{"compound": "potassium bismuth disulfide (KBiS2)", "space_group": "#166", "method": "DD-RSH-CAM with spin-orbit coupling", "computed smallest vertical gap relative to the band gap Eg, both from DD-RSH-CAM [eV]": 0.32}
{"compound": "Rb2SbBrCl4", "space_group": "P1", "method": "DD-RSH-CAM with spin-orbit coupling", "computed smallest vertical gap relative to the band gap Eg, both from DD-RSH-CAM [eV]": 0.27}
{"compound": "orthorhombic perovskite sodium magnesium hydride", "method": "DD-RSH-CAM", "computed smallest vertical gap relative to the band gap Eg, both from DD-RSH-CAM [eV]": 0.00}
{"compound": "Mg4TeSe2S", "space_group": "#121", "method": "DD-RSH-CAM with spin-orbit coupling", "computed smallest vertical gap relative to the band gap Eg, both from DD-RSH-CAM [eV]": 0.00}
{"compound": "In2Se2S", "space_group": "#166", "method": "DD-RSH-CAM with spin-orbit coupling", "computed smallest vertical gap relative to the band gap Eg, both from DD-RSH-CAM [eV]": 0.46}
{"compound": "rhombohedral double perovskite Ba2BiTaO6", "method": "DD-RSH-CAM with spin-orbit coupling", "computed smallest vertical gap relative to the band gap Eg, both from DD-RSH-CAM [eV]": 0.03}
{"compound": "KSrI3", "space_group": "Cmcm", "method": "DD-RSH-CAM with spin-orbit coupling", "computed smallest vertical gap relative to the band gap Eg, both from DD-RSH-CAM [eV]": 0.17}
{"compound": "cesium zinc gold sulfide (CsZnAuS2)", "space_group": "#67", "method": "DD-RSH-CAM with spin-orbit coupling", "computed smallest vertical gap relative to the band gap Eg, both from DD-RSH-CAM [eV]": 0.02}
{"compound": "Ag2In2GeSe6", "space_group": "Cc", "method": "DD-RSH-CAM with spin-orbit coupling", "computed smallest vertical gap relative to the band gap Eg, both from DD-RSH-CAM [eV]": 0.00}
{"compound": "Ga2SeS2", "space_group": "#44", "method": "DD-RSH-CAM with spin-orbit coupling", "computed smallest vertical gap relative to the band gap Eg, both from DD-RSH-CAM [eV]": 0.15}
{"compound": "Na6BiH2Cl", "space_group": "#31", "method": "DD-RSH-CAM with spin-orbit coupling", "computed smallest vertical gap relative to the band gap Eg, both from DD-RSH-CAM [eV]": 0.00}
{"compound": "rubidium tin tribromide (RbSnBr3)", "space_group": "#62", "method": "DD-RSH-CAM with spin-orbit coupling", "computed smallest vertical gap relative to the band gap Eg, both from DD-RSH-CAM [eV]": 0.00}
{"compound": "lithium metaphosphate (LiPO3)", "space_group": "#122", "method": "DD-RSH-CAM", "computed smallest vertical gap relative to the band gap Eg, both from DD-RSH-CAM [eV]": 0.10}
{"compound": "barium orthothiosilicate (Ba2SiS4)", "space_group": "#62", "method": "DD-RSH-CAM with spin-orbit coupling", "computed smallest vertical gap relative to the band gap Eg, both from DD-RSH-CAM [eV]": 0.01}
{"compound": "wurtzite-derived BeCN2", "method": "DD-RSH-CAM", "computed smallest vertical gap relative to the band gap Eg, both from DD-RSH-CAM [eV]": 0.29}
{"compound": "potassium thallium chloride (KTl3Cl4)", "space_group": "#221", "method": "DD-RSH-CAM with spin-orbit coupling", "computed smallest vertical gap relative to the band gap Eg, both from DD-RSH-CAM [eV]": 0.00}
{"compound": "cesium strontium iodide (CsSrI3)", "space_group": "#63", "method": "DD-RSH-CAM with spin-orbit coupling", "computed smallest vertical gap relative to the band gap Eg, both from DD-RSH-CAM [eV]": 0.21}
{"compound": "potassium silver phosphide (K2AgP)", "space_group": "#63", "method": "DD-RSH-CAM with spin-orbit coupling", "computed smallest vertical gap relative to the band gap Eg, both from DD-RSH-CAM [eV]": 0.12}
{"compound": "gamma-CuI", "space_group": "F-43m", "method": "DD-RSH-CAM with spin-orbit coupling", "computed smallest vertical gap relative to the band gap Eg, both from DD-RSH-CAM [eV]": 0.00}
{"compound": "magnesium indium telluride (MgIn2Te4)", "space_group": "#82", "method": "DD-RSH-CAM with spin-orbit coupling", "computed smallest vertical gap relative to the band gap Eg, both from DD-RSH-CAM [eV]": 0.00}
{"compound": "sodium lutetium magnesium selenide (NaLuMgSe3)", "space_group": "#160", "method": "DD-RSH-CAM with spin-orbit coupling", "computed smallest vertical gap relative to the band gap Eg, both from DD-RSH-CAM [eV]": 0.59}
{"compound": "cesium potassium bismuth bromide (Cs2KBiBr6)", "space_group": "#164", "method": "DD-RSH-CAM with spin-orbit coupling", "computed smallest vertical gap relative to the band gap Eg, both from DD-RSH-CAM [eV]": 0.32}
{"compound": "ordered ZnTe0.6S0.4", "space_group": "#119", "method": "DD-RSH-CAM with spin-orbit coupling", "computed smallest vertical gap relative to the band gap Eg, both from DD-RSH-CAM [eV]": 0.00}
{"compound": "NaCaLuF6", "space_group": "P3", "method": "DD-RSH-CAM with spin-orbit coupling", "computed smallest vertical gap relative to the band gap Eg, both from DD-RSH-CAM [eV]": 0.00}